First-principles data

Calculations on an O atom (bonded to 1 Si at 1.62 Å and 2 Pt at 2.13 to 2.14 Å; 1.5 Å outside the electrode's outer plane) in a stack of amorphous SiO2 between Pt(111) electrodes with PBEsol ΔSCF on r²SCAN geometries (remark: atoms' shifts narrowly missed their lab check; one small model of the interface; the stack has a lower, rebuilt form; the shift's zero is unsure by a few tenths of an eV) yield an O 1s core-level shift with respect to the mean binding energy in a-SiO₂ 3–5.5 Å from the metal of -1.61 eV, an O 1s BE shift excluding final-state screening, referenced to the mean line of the amorphous SiO₂ region 3 to 5.5 Å from the metal of 0.83 eV and a final-state (relaxation) component of the O 1s chemical shift referenced to the mean peak position in amorphous SiO₂ at 3 to 5.5 Å from the metal of -2.44 eV. With LAK ΔSCF on r²SCAN geometries, we obtain for an O atom (of a hydroxyl; neighbours In at 2.22 Å (which has 5 O), In at 2.23 Å (6 O), In at 2.41 Å (3 O); H at 0.972 Å; 0.97 Å from the defect) at interstitial H (charge -1; as a hydroxyl; nearest metals In at 2.5 Å, In at 2.7 Å, Zn at 2.8 Å, In at 2.8 Å and In at 3.1 Å) in a-InGaZnO₄ at a low density of 5.24 g/cm³ (remark: a learned potential made the glass; metals trap two of the electrons, and in HSE06 such forms are almost never as stable as charge +1; includes a lasting rearrangement of the glass; without the cell's charged background, about 0.2 eV higher per unit of positive charge) an O 1s core-level binding energy shift relative to the O average in the defect-free film of 1.62 eV. With PBEsol ΔSCF on r²SCAN geometries, we obtain for Y on Ti's site next to interstitial H in anatase TiO2 (space group I41/amd) (charge 0, atom: O with 1 H at 0.97 Å, 2 Ti at 2.15 to 2.16 Å and 1 Y at 2.29 Å, 1.0 Å from the defect) (remark: such values missed their lab check) an EB(O 1s) − EB(O 1s, perfect crystal) of 1.34 eV. Calculations on an O atom (neighbours Ga at 1.82 Å (which has 3 O), Ga at 1.89 Å (4 O), Zn at 1.93 Å (3 O); 2.92 Å from the defect) at an O vacancy (charge +2; the missing O was bonded to 2 Ga and 2 Zn; nearest metals Ga at 2.5 Å, Zn at 2.6 Å, Zn at 3.0 Å, Ga at 3.1 Å and Zn at 3.1 Å) in amorphous Ga-Zn oxide (Ga:Zn = 1:1) with r²SCAN ΔSCF (remark: not checked against measurements; a learned potential made the glass; without the cell's charged background, about 0.2 eV higher per unit of positive charge) yield an O 1s core-level binding energy shift relative to the O average in the defect-free film of 1.10 eV. Calculations on an O atom (neighbours In at 2.13 Å (which has 5 O), Zn at 2.15 Å (4 O), In at 2.17 Å (5 O), In at 2.18 Å (5 O); 2.94 Å from the defect) at an O vacancy holding one H (charge -1; as H on metal; the missing O was bonded to 3 In and 1 Ga; nearest metals Ga at 2.0 Å, In at 2.3 Å, In at 2.3 Å, In at 2.8 Å and Zn at 3.5 Å) in a-InGaZnO (In:Ga:Zn = 3:2:1) with LAK ΔSCF on r²SCAN geometries (remark: not checked against measurements; a learned potential made the glass; it may ionize in a larger cell; metals trap two of the electrons, and in HSE06 such forms are almost never as stable as charge +1; includes a lasting rearrangement of the glass; without the cell's charged background, about 0.2 eV higher per unit of positive charge) yield an O 1s core-level binding energy shift relative to the O average in the defect-free film of 0.15 eV. Calculations on an O atom (of a hydroxyl; neighbours Ga at 1.84 Å (which has 4 O), Zn at 1.93 Å (4 O); H at 1.039 Å; 1.04 Å from the defect) at interstitial H (charge -1; as a hydroxyl; nearest metals Ga at 2.2 Å, Zn at 2.2 Å, Ga at 2.5 Å, Zn at 2.6 Å and In at 3.1 Å) in amorphous In-Ga-Zn oxide (In:Ga:Zn = 4:2:3) with HSE06 ΔSCF on r²SCAN geometries (remark: a learned potential made the glass; metals trap two of the electrons, and in HSE06 such forms are almost never as stable as charge +1; includes a lasting rearrangement of the glass; without the cell's charged background, about 0.2 eV higher per unit of positive charge) yield an O 1s core-level binding energy shift relative to the O average in the defect-free film of 0.51 eV. With r²SCAN ΔSCF on HSE06 geometries, we obtain for an O atom (bonded to 3 Al at 1.78 to 1.93 Å; 2.6 Å into the amorphous Al2O3 from the interface) in a stack of Al₂O₃ on the As-terminated GaAs(001) surface (remark: atoms' shifts narrowly missed their lab check; one small model of the interface) a core-level shift (CLS) of O 1s from its mean binding energy at interior sites of the amorphous Al₂O₃ of 0.02 eV. With PBEsol ΔSCF on r²SCAN+rVV10 geometries, we obtain for an O atom (in O2; bonded to O, and to Si of the surface) of reacted O2 (turned into CH3O2 (with CH3 from the slab, on Si)) on low-cristobalite SiO₂(101) with surface Si–CH₃ species at an areal density of 4.9 nm⁻² (coverage 0.61 per nm²) (remark: not checked against measurements; other products may be lower) an O 1s binding energy shift relative to O bonded to 2 H in gas-phase H₂O of -1.92 eV. Calculations on an iridium substitutional on zinc (Ir_Zn) in wurtzite zinc oxide (charge +3, atom: O with 1 Ir at 1.88 Å and 3 Zn at 2.11 to 2.18 Å, 1.9 Å from the defect) with HSE06 ΔSCF on r²SCAN geometries (remark: such values missed their lab check) yield an EB(O 1s) − EB(O 1s, perfect crystal) of 2.82 eV. Calculations on an added O atom (bonded to 1 H at 1.05 Å and 1 Si at 1.57 Å with an angle of 119°; 2.8 Å into the amorphous SiO2 from the interface) at a Si dangling bond (backed by three O) with added O (charge -1; 3.0 Å into the amorphous SiO2 from the interface) in a stack of SiO₂/Si(001) interface with r²SCAN ΔSCF on HSE06 geometries (remark: atoms' shifts narrowly missed their lab check; one small model of the interface; a bond of the stack has broken) yield an EB − ⟨EB⟩ for O 1s (average taken inside the amorphous SiO₂ without the defect) of -2.49 eV. Calculations on an O atom (bonded to 3 Hf at 2.04 to 2.11 Å; 2.5 Å from the defect's centre; 4.0 Å into the monoclinic HfO2(010) from the electrode's outer plane) at F on O's site (1.6 Å into the monoclinic HfO2(010) from the electrode's outer plane) in a stack of MIM structure with a monoclinic HfO₂(010) dielectric, TiN(001) electrodes and 7.5 × 10¹⁴ cm⁻² of excess O with r²SCAN ΔSCF (remark: atoms' shifts narrowly missed their lab check; one small model of the interface) yield a defect-induced shift in the O 1s binding energy of the same atom of 0.22 eV. Calculations on an O atom (bonded to H and C, and to Ti of the surface) of intact adsorbed EtCOOH on pristine (001) facet of C54-type TiSi₂ (coverage 0.64 per nm²) with PBEsol ΔSCF on r²SCAN+rVV10 geometries (remark: not checked against measurements; the thin slab distorts; the surface is metastable, as it has a lower form; a bond of the surface opens) yield a core-level O 1s binding-energy shift (relative to O bonded to H and C in gaseous EtCOOH, after adding the adsorbate-free surface's work function) of -2.32 eV.